Compound, Case, Functional, Shortest bond length between an N atom of the adsorbate and an Hf atom of the surface [Å], "Closest H···O hydrogen-bonding contact, adsorbate N-H as donor [Å]", Largest change in C-N bond length on adsorption [Å], Largest change in N-H bond length on adsorption [Å]
"HNMe2 adsorbed on hydroxylated monoclinic HfO2(-111), with 2.3 terminal OH and 2.3 bridging OH per nm²", "coverage 0.76 per nm², intact", r2SCAN+rVV10, 2.43, 1.88, 0.021, 0.018